Computed values

C5FeO5 [C2/c], +2% biaxial strain in the (001) plane; HISS (remark: doubtful); hole eff. mass (directional harmonic avg.) 7.271 m₀
cubic CaF2, biaxial ε∥ = +1.5%, (110) plane; DFT-LDA; hole eff. mass (directional harmonic avg.) 1.833 m₀; energy relative to the unstrained structure 2.918 meV atom⁻¹; ⟨σ∥⟩ (tension positive) 2.379 GPa
monoclinic LuScTl2Se4 [P2/m]; WC; hole eff. mass (directional harmonic avg.) 0.223 m₀
triclinic ordered AgInS1.5Te0.25Se0.25 [P1]; mBJ; hole eff. mass (directional harmonic avg.) 0.657 m₀
rhombohedral Rb4BeAsP [R3m], in the unit cell of Cs4BeAsP; r2SCAN meta-GGA; hole eff. mass (directional harmonic avg.) 2.326 m₀
orthorhombic Tl2Al3P3S3 [Pmm2]; AM05; hole eff. mass (directional harmonic avg.) 0.856 m₀
trigonal ScBi3Sb2Te9 [P3m1]; rev-vdW-DF2; hole eff. mass (directional harmonic avg.) 0.108 m₀
Ga2Te5 [I4/m], +1% uniaxial strain along [100]; r2SCAN meta-GGA (remark: doubtful); hole eff. mass (directional harmonic avg.) 0.484 m₀
monoclinic C2N2O6S2 [C2/c], P = 1.5 GPa; HISS (remark: doubtful); hole eff. mass (directional harmonic avg.) 6.234 m₀
monoclinic BaZrSn2O7 [C2]; r2SCAN meta-GGA (remark: doubtful: two programs disagree under PBEsol); hole eff. mass (directional harmonic avg.) 2.990 m₀
InAl3BP5 [Cm]; SCAN; hole eff. mass (directional harmonic avg.) 0.342 m₀
tetragonal Cs2GeCl5Br [I4mm]; GGA-PBEsol (remark: doubtful); hole eff. mass (directional harmonic avg.) 1.324 m₀